Simulation summary

| compound | symmetry | case | theory | remark | result |
|---|---|---|---|---|---|
| (di-sec-butylamino)silane adsorbed on bare Cu(111) | - | 1.14 intact molecules per nm² | r²SCAN+rVV10 | this method missed its lab check | adsorption energy (negative if bound) -1.43 eV |
| neutral Cl atom interacting with a neutral K atom in vacuum | - | screened-to-unscreened ratio of the internuclear potential, for the lowest state found | scalar-relativistic r²SCAN | not checked against measurements | screening function (1 Å apart) 0.0186; screening function (1.1 Å apart) 0.0135; screening function (1.2 Å apart) 0.0101; screening function (1.3 Å apart) 0.00775; screening function (1.4 Å apart) 0.00594; screening function (1.5 Å apart) 0.00432 |
| aqueous reaction Si(OH)2(OSiH3)(CH(CH3)2) + H2O → Si(OH)3(CH(CH3)2) + SiH3(OH) | - | 1 molar in pure water, molecules treated as undissociated, explicit solvent omitted | PBE0-D3(BJ)/SMD//B3LYP-D4 | checked against only a few measurements | Gibbs energy of reaction at 25 °C 7.6 kJ/mol |
| CH₃CH₂C(O)CCHC(ads) → CH₃CHC(O)CCHC(ads) + H(ads) on the Mo(110) surface | - | - | rev-vdW-DF2 | this method missed its lab check | activation barrier from the adsorbed reactant 0.67 eV |
| α-cristobalite SiO2(101) with 4.9 single silanols per nm² | - | Si atom (in Cl5Si2; bonded to 3 Cl and Si) of the adsorbed product of the step O-H* + Si2Cl6 → O-Si(SiCl3)Cl2* + HCl (SiCl3 = trichlorosilyl), coverage 0.61 per nm² | PBEsol ΔSCF on r²SCAN+rVV10 geometries | not checked against measurements; the product may have lower forms | core-level Si 2p3/2 binding-energy shift (relative to Si bonded to 3 Cl and Si in gaseous Si2Cl6) -0.45 eV |
| gas-phase reaction VCl3(OiPr) → VCl3 + OiPr | - | - | r²SCAN-D4//PBE0-D3(BJ) | not checked against measurements | bond dissociation enthalpy at 298 K 349.7 kJ/mol |
| reaction YCl<sub>3</sub>(CO)(g) + e⁻ → YCl<sub>2</sub>(CO)⁺(g) + Cl⁻(g) + e⁻ | - | - | ωB97M-V//ωB97X-D3(BJ) | not checked against measurements | thermochemical threshold energy at 0 K 8.03 eV |
| bare amorphous InGaZnO<sub>4</sub> substrate | - | surface Zn atom (bonded to 3 O, and to Cl of the adsorbate; 1.7 Å below the adsorbate-free surface's top heavy atom) beside reacted BCl3 (split into BCl2 (on O and Zn) and Cl (on Ga)), surface coverage 0.86 nm⁻² | r²SCAN ΔSCF on r²SCAN+rVV10 geometries | its lab check passed, but had no case like this; one small patch, and a learned potential made the glass; its calibration, in a metal, may not carry over; other products may be lower | core-level Zn 2p3/2 binding energy (from the vacuum level of the adsorbate-free surface, calibrated to one measured line) 1027.68 eV |
| gas-phase DEA pathway from ZrCl<sub>3</sub>(OSiH<sub>3</sub>) to the fragment anion SiH<sub>3</sub>O⁻ and its neutral counterpart ZrCl<sub>3</sub> | - | - | CCSD(T)//ωB97X-D3(BJ) | not checked against measurements | thermochemical threshold energy at 0 K 2.56 eV |
| gallium antimonide (GaSb) | - | substitutional Ru on the Ga site | HSE | an unsure finite-size correction | zero phonon line (electron capture at charge +1) 0.71 eV |
| adsorbed MoCl<sub>5</sub> on a-Si<sub>2</sub>N<sub>2</sub>O with coverages of 1.7 nm⁻² NH<sub>2</sub>, 3.4 nm⁻² OH and 3.4 nm⁻² NH | - | 0.85 intact molecules per nm² | rev-vdW-DF2//r²SCAN+rVV10 | not checked against measurements; one small patch, and a learned potential made the glass; the surface is metastable, as it has a lower form; a bond of the surface opens | adsorption energy (negative if bound) -1.26 eV |
| clean platinum (111) surface | - | reaction Ru(chd)(CO)3 → Ru(chd)(CO)2* + CO* (Ru(chd)(CO)3 = tricarbonyl(1,3-cyclohexadiene)ruthenium), 1.07 nm² periodic slab model | rev-vdW-DF2//r²SCAN+rVV10 | r2SCAN+rVV10 missed its lab check on barriers; a lower path may exist; its electronic state is in doubt | transition-state energy (relative to the separated reactants) -2.67 eV |
| Ti adatom on Al/Ti-terminated D022 Al3Ti(112) | - | without surface reconstruction | GGA-PBEsol | the same calculation in r2SCAN missed its lab check on pure metals' adatoms; its lowest form is Ti on Al's site plus Al adatom; a lower path may exist; uses lower magnetic states in which it wasn't relaxed; this ideal face wouldn't be stable in equilibrium | migration barrier (along [11-1]) 1.13 eV; activation energy of diffusion, formation plus migration (along [11-1], stoichiometric crystal at 300 °C) 3.21 eV; migration barrier counted from the lowest metastable state on its path (along [11-1]) 0.69 eV |
| (110) facet of CoAl, Al/Co-terminated, with adsorbed Al(CH<sub>3</sub>) | - | periodic surface cell of 0.91 square nanometres | optB88-vdW//rev-vdW-DF2 | not checked against measurements | mean formation energy per adsorbate (8.8 per nm², against Al(s), CH4(g) and H2(g)) -0.86 eV |
| gas-phase reaction AlMe2(OEt) → AlHMe2 + MeCHO | - | - | ωB97M-V//PBE0-D3(BJ) | not checked against measurements; the saddle lies below the separated products | activation enthalpy at 298 K (one step) 154.4 kJ/mol; Gibbs energy of activation at 298 K and 1 bar (one step) 159 kJ/mol; Gibbs energy of activation at 500 K and 1 bar (one step) 160 kJ/mol; Gibbs energy of activation at 700 K and 1 bar (one step) 161 kJ/mol |
| adsorbate-free Ru(0001) | - | I atom (bonded to 3 Ru of the surface) of reacted TiI4 (split into I3Ti (on Ru) and I (on Ru)), surface coverage 0.99 nm⁻² | r²SCAN ΔSCF on r²SCAN+rVV10 geometries | its lab check passed, but had no case like this; other products may be lower | core-level I 3d5/2 binding energy (from the Fermi level, calibrated to one measured line) 620.02 eV |
| a free-standing (101) film of 5 cation layers cut from tetragonal (P42/nmc) HfO2 | - | indexed on a 3.6 × 3.6 × 5.2 Å cell, with 1 HCl taken up on each face per 45 Å² cell | r²SCAN on r²SCAN+rVV10 geometries | not checked against measurements | surface energy (mean of both faces, relative to the crystal and free HCl at 0 K) 0.58 J/m2; energy relative to the bulk monoclinic (P21/c) phase and free HCl at 0 K 309.0 meV per cation; energy of the crystal that it was cut from relative to the bulk monoclinic (P21/c) phase 147.5 meV per cation; energy change from the bare film (per HCl taken up, negative if favorable) -2.056 eV |
| monoclinic (P21/c) Hf0.75Zr0.25O2 with Sr on 6.25% of the cation sites and compensating vacancies on 3.12% of the O sites | - | stress-free, one quasi-random Hf23Zr7Sr2O62 cell | r²SCAN+rVV10 | not checked against measurements | mean optical permittivity 4.56 |
| the gas-phase reaction Al(dmap)I2 → Al(dmap)I + I | - | dmap: 1-dimethylamino-2-propoxide | RPBE//PBE0-D3(BJ) | not checked against measurements | reaction enthalpy at 298 K 311.5 kJ/mol |
| H-covered InP(001)-2×2 | - | neutral Te atom on P's site, 1 H atom per dimer, A<sub>cell</sub> = 1.39 nm² | rev-vdW-DF2//r²SCAN+rVV10 | r2SCAN+rVV10 missed its lab check; the dopant has lost some of that site's bonds | segregation energy from the ninth atomic layer to the top atomic layer (a threefold site next to one anion) (negative if favourable) -0.65 eV |
| a-HfO<sub>2</sub>/1L-WS<sub>2</sub> heterostructure | - | Hf atom (bonded to 5 O at 1.99 to 2.13 Å; 2.1 Å into the amorphous HfO2 from the interface) in a stack | PBEsol ΔSCF on HSE06+D3(BJ) geometries | atoms' shifts narrowly missed their lab check; one small model of the interface; the frozen core made Hf's shifts 21% too large in test molecules | core-level Hf 4f binding-energy shift (relative to the mean line inside the amorphous HfO2) -0.33 eV; initial-state part of the Hf 4f shift (relative to the mean line inside the amorphous HfO2) -0.37 eV; final-state (screening) part of the Hf 4f shift (relative to the mean line inside the amorphous HfO2) 0.04 eV |
| 4H-silicon carbide | - | C–Si defect pair (C<sub>Si</sub>–Si<sub>C</sub>), 4H, q = 0, Cs symmetry | RPBE at r²SCAN's lattice | - | mean distance from C to 3 C neighbours (for the defect's C) 1.648 Å; bond length Si-C (at the defect) 1.851 Å |
| amorphous Ga-Zn oxide (Ga:Zn = 1:1) | - | Ga atom (neighbours O at 1.85, 1.91 and 1.92 Å; nearest metal Ga at 2.91 Å; 1.83 Å from the defect) with the most spin in its sphere at an O vacancy (charge +1; the missing O was bonded to 1 Ga and 3 Zn; nearest metals Ga at 1.8 Å, Zn at 2.1 Å, Zn at 2.7 Å, Ga at 2.8 Å and Zn at 3.1 Å) | r²SCAN | a learned potential made the glass; this form is never the stable one in HSE06 | net s spin on the atom (in its PAW sphere) 0.149 electrons; net p spin on the atom (in its PAW sphere) 0.125 electrons; net d spin on the atom (in its PAW sphere) 0.005 electrons |
| O<sub>3</sub>* on O-precovered Rh(111), 6.0 O nm⁻² | - | periodic surface cell of 1.01 square nanometres | RPBE//rev-vdW-DF2 | the same calculation in rev-vdW-DF2 missed its lab check on clean surfaces; an adsorbed state may be short-lived; it may split as it lands | adsorption energy (negative if bound) -1.22 eV |
| monoclinic (P21/c) Hf0.5Zr0.5O2 with Cd on 9.38% of the cation sites and compensating vacancies on 4.69% of the O sites | - | stress-free, one quasi-random Zr15Hf14Cd3O61 cell | HSE06 on r²SCAN+rVV10 geometries | not checked against measurements | calculated band gap (counting any defect levels) 4.63 eV |
| amorphous In-Ga-Zn oxide (In:Ga:Zn = 1:3:6) | - | O atom (of a hydroxyl; neighbours Zn at 1.97 Å (which has 4 O), In at 2.15 Å (5 O); H at 0.970 Å; 0.97 Å from the defect) at interstitial H (charge +1; as a hydroxyl; nearest metals Zn at 2.5 Å, In at 2.5 Å, Zn at 2.8 Å, In at 2.8 Å and Zn at 2.8 Å) | HSE06 ΔSCF on r²SCAN geometries | a learned potential made the glass; without the cell's charged background, about 0.2 eV higher per unit of positive charge | core-level O 1s binding-energy shift (relative to its element's mean in the defect-free film) 0.87 eV |
| CaIn | No. 139 | relaxed using the r2SCAN functional | HSE | - | mean Fermi velocity 7.94 ×10⁵ m/s |
| HfO<sub>2</sub> with the monoclinic P21/c structure, Sm acceptors on 12.5% of the cation sublattice, O-site vacancies (3.12%) providing charge compensation | - | cell and ions relaxed to zero stress, single Hf<sub>28</sub>Sm<sub>4</sub>O<sub>62</sub> SQS cell | HSE | not checked against measurements | shortest edge of the pseudocubic cell 5.186 Å; middle edge of the pseudocubic cell 5.217 Å; longest edge of the pseudocubic cell 5.341 Å |
| I-loss channel forming Mn(CO)₂⁻ in DEA to gaseous MnI(CO)₂ | - | - | PBE0-D3(BJ)//ωB97X-D3(BJ) | not checked against measurements; a ground state's spin is unsure | thermochemical threshold energy at 0 K 2.24 eV |
| GaAs(100)-(2×2), ending in As dimers with one H each | - | surface As atom (bonded to H, As and 2 Ga; 0.4 Å below the surface's top heavy atom; one of 4 alike) | r²SCAN+rVV10 | - | bond length As-H 1.51 Å; bond length As-As 2.49 Å; bond length As-Ga 2.51 Å |
| Si<sub>3</sub>N<sub>4</sub>(0001) (β phase, NH<sub>2</sub>: 6.0 nm⁻², NH: 6.0 nm⁻²) | - | C atom (in C2H10HfN3; bonded to 3 H and N; one of 2 alike) of the adsorbed product of the step N-Hf(NH2)(NMe2)2* + NH3 → N-Hf(NH2)2(NMe2)* + HNMe2 (earlier: Hf(NMe2)4 binds at N-H and loses NMe2 as HNMe2, then NH3 replaces the grafted group's NMe2 with NH2, releasing HNMe2), surface coverage 0.67 nm⁻² | r²SCAN+rVV10 | the product may have lower forms | shortest bond length C-H 1.09 Å; longest bond length C-H 1.10 Å; bond length C-N 1.45 Å; height above the adsorbate-free surface's top heavy atom 2.6 Å |
| first intermediate in the aqueous cleavage of the Si-O bond of Si(OSiH3)F2-OSiH3 (a cluster model of SiO2) by NH2OH (by its O) | - | 3 further explicit waters, etchant at 1 mol/L, associative path; at this point: adduct | ωB97M-V/SMD//B3LYP-D4 | - | Si-O Wiberg bond order (bond to the leaving group) 0.69; intrinsic atomic orbital charge on the central Si 1.96 e; intrinsic atomic orbital charge on the leaving O -1.02 e |